Simulation summary

[revPBE] cubic Ca3MgF8 [Pm-3m] (remark: doubtful: the cell and its end members may not have kept one structure): energy of mixing ΔE_mix (reference states: CaF2 and MgF2, both in space group Fm-3m) = 27.35 meV atom⁻¹
[PBE] monoclinic NaBiO2(001) surface [P2_1/m], 19.4 Å film (remark: doubtful: the cells may differ in a second way, such as a distortion that only some of them made, so their differences needn't come from the stated change): mean nearest-neighbour distance = 2.225 Å, slab thickness between the outermost nuclei = 15.00 Å, minimum nearest-neighbour distance = 2.107 Å
[PBE] niobium(IV) sulfide, neutral S_Nb in a sheet, 36-atom cell, S-rich: ΔEf = 1.1 eV
[PBE] monoclinic GeC3Si12 [Pm]: N(E) within ~0.4 eV of EF = 0.119 states/eV per atom
[PBE+D3(BJ)] rhombohedral InGaSSe [R3m], atomically thin sheet, 3 layers: cleavage energy Ecl = 0.3 J/m²
[r2SCAN] orthorhombic TiWO5(100) surface [Pmn2_1], 5.7 Å film: ionization potential = 7.2 eV
[PBE] rhombohedral NaLiNb2O6 [R3] (remark: doubtful: it includes the strain energy of another functional's geometry): formation energy = -2.5 eV atom⁻¹
[r2SCAN] HfSn3S8 [R3m]: lattice parameter a = 14.77 Å, c lattice constant = 18.04 Å
[PET-MAD-S 1.6 (machine-learned potential)] cubic Ni2AgSn(110) surface [Fm-3m], 6.5 Å film: surface energy = 1.2 J/m²
[PBEsol] BiSb3SeSTe4, sheet (remark: doubtful): harmonic average of the effective mass of holes over crystal directions = 0.516 m₀
[SevenNet-l3i5+D3(BJ) (machine-learned potential)] monoclinic BiSb3Te6 [Cm], atomically thin sheet, 2 layers: cleavage energy Ecl = 0.4 J/m²
[r2SCAN] BaNi2As2 [C2/m], (001) surface, 7.8 Å film (remark: doubtful: it includes the strain energy of another functional's geometry): surface energy = 0.6 J/m²
[PBE] trigonal LiCa2Ag3 [P-3m1]: formation energy = -0.2 eV atom⁻¹
[LDA] trigonal calcium zirconium trioxide [P3m1], neutral Va_Zr, under +2% of biaxial strain in the (0001) plane (on the ordered crystal's own axes), 30-atom cell: calculated largest Eg near the Fermi energy = 2.382 eV, calculated E_gap (HOMO-LUMO) = 0.485 eV
[rev-vdW-DF2] rhombohedral PtTe [R-3m], neutral Va_Pt, 28-atom cell, Pt-rich (remark: doubtful): ΔEf = 1.9 eV
[PBE] trigonal Pt3NiAl6(11-20) surface [P3m1], 8.3 Å film: work function = 4.7 eV
[MACE-MPA-0 (machine-learned potential)] rock salt indium monoarsenide(001) surface, 8.6 Å film: surface energy = 0.3 J/m²; vs expt.: InAs (F-43m): surface energy 0.43 J/m² (single crystal, (110) face, indentation)
[revPBE+D3(BJ)] orthorhombic InGa2As3(100) surface [Imm2], 6.1 Å film: ionization potential = 4.8 eV
[r2SCAN] monoclinic Ga2Al2SbAs3 [C2], Si_Al (next to 4 As), 1 in 12 (remark: doubtful: it includes the strain energy of another functional's geometry): substitution energy = 2.3 eV
[PBE] orthorhombic TaWMo [Fmm2]: lattice parameter a = 3.211 Å, b = 4.588 Å, c lattice constant = 13.55 Å, mass per unit volume = 15.33 g/cm^3, mean nearest-neighbour distance = 2.742 Å, minimum nearest-neighbour distance = 2.717 Å
[SCAN] WMo, (010) slab, about 9 Å thick ({110} on the underlying cubic axes): work function = 4.8 eV
[LAK] tetragonal niobium monophosphide(110) surface [I4_1md], 5.9 Å film (remark: doubtful: the gap is so narrow that the bands may be crossed or inverted): calculated smallest direct gap = 0.235 eV
[PBE0] rhombohedral C4Si [R-3m], neutral Va_Si, 70-atom cell: calculated largest Eg near the Fermi energy = 1.298 eV, calculated E_gap (HOMO-LUMO) = 1.039 eV
[r2SCAN] hexagonal SnGe(10-10) surface [P6_3/mmc], 17.8 Å film: work function = 4.3 eV
[HSE06] orthorhombic ScAl2N3 [Immm]: calculated largest Eg near the Fermi energy = 2.578 eV, calculated E_gap (HOMO-LUMO) = 2.578 eV
[PBEsol] rhombohedral Cd2Zn3S3Se2 [R3m]: volume = 23 Å3/atom
[r2SCAN] zinc blende TlBi(110) surface, 4.8 Å film: mean nearest-neighbour distance = 2.958 Å, slab thickness between the outermost nuclei = 3.129 Å, minimum nearest-neighbour distance = 2.958 Å
[rev-vdW-DF2] trigonal TiMoSe2Te2 [P3m1], neutral Te_Se (next to 3 Mo), 24-atom cell: N(E) within ~0.4 eV of EF = 0.464 states/eV per atom
[PBE0@PBE] monoclinic MgCdI4 [C2/m], atomically thin sheet, 4 layers: calculated Eg = 3.9 eV
[r2SCAN] Ba2NaOsO6 [Fm-3m], neutral Ba vacancy, 30-atom cell (remark: doubtful): N(E) within ~0.4 eV of EF = 0.192 states/eV per atom, spin polarization around the Fermi energy = 27.39 %
[PBEsol0] monoclinic W3MoSe4Te4 [Pm], neutral Va_Te (site 2 of 4), 24-atom cell: calculated E_gap (HOMO-LUMO) = 0.000 eV
[r2SCAN] zinc blende ZnSe(110) surface [F-43m], 8.0 Å film: surface energy = 0.4 J/m²; vs expt.: surface energy 0.6 J/m² ((110) face, fracture energy, fracture experiments)